Simulation summary

HSE06 run on HfTa3CN3 [#221] (remark: without LO-TO splitting) finished: highest zone-center phonon frequency = 602 cm-1